First-principles data

Tl₄MnPu₃O₁₂ in Im3̄m
functional: r2SCAN+U
mean Bader basin volume (Tl): 24.2 Å³
mean Bader basin volume (Mn): 10.9 Å³
mean Bader basin volume (Pu): 13.6 Å³
mean Bader basin volume (O): 13.3 Å³

Nb₃B₂S in P6₃/mmc
functional: r2SCAN meta-GGA
unscreened plasma energy of free electrons: 4.28 eV
least unscreened plasma energy over polarisations: 4.12 eV
lowest plasmon: 22.23 eV
sunlight absorbed by an opaque piece: 45 %
daylight through a 10 nm film: 25 %
width of hyperbolic range: 0.00 eV

Na₃LaBi₂S₆ in C2/m
functional: r2SCAN meta-GGA
energy of formation: -1.30 eV per atom

Sc₃Pd₄Ag in R3̄m
functional: r2SCAN meta-GGA
remark: metallic, and in good metals electrons carry most of the heat
bulk over shear modulus: 5.00
longitudinal sound speed: 4.41 km/s
transverse sound speed: 1.75 km/s
mean sound speed: 1.99 km/s
Debye temperature: 229 K
minimum lattice thermal conductivity: 0.66 W/(m K)

Fe₄Rh₃ in I4/mmm
functional: r2SCAN meta-GGA
reflectance (450 nm): 58 %
reflectance (550 nm): 59 %
reflectance (633 nm): 62 %
reflectance (650 nm): 63 %

Hf4GaSb in P4/mcc
functional: r2SCAN meta-GGA
volume: 20.7 Å³ per atom

AcSb5O12 in R-3m
functional: r2SCAN meta-GGA
field gradient Vzz (Ac): 2.91 ×10²¹ V/m²
field gradient's asymmetry (Ac): 0.00

Hf₃Fe₂Ir in P4/mmm
functional: r2SCAN meta-GGA
resistivity times mean free path along worst axis: 15.9 ×10⁻¹⁶ Ω m²
spin polarisation of current: 61 %

Rb₂HgI₂F₂ in I4/mmm
functional: r2SCAN+rVV10 shifted to the HSE06 gap
onset of direct absorption at 1 per μm: 3.31 eV
calculated onset above band gap: 0.23 eV
onset of direct absorption at 10 per μm: 4.04 eV
direct absorption at 589 nm: 0.00 per μm
efficiency of an ideal solar cell 0.5 μm thick by direct absorption: 1.9 %

ScMg₂Au₂Zn₂ in R3̄m
functional: r2SCAN meta-GGA
interband ε2 (3 eV): 10
interband ε2 (5 eV): 7.3

Hf₅SnSb₂ in I4/mcm
functional: r2SCAN meta-GGA
energy of formation: -0.51 eV per atom

CuGaAl6 in P4/mmm
functional: r2SCAN meta-GGA
width of hyperbolic range: 0.00 eV
mean interband ε2 from 800 to 2500 nm: 66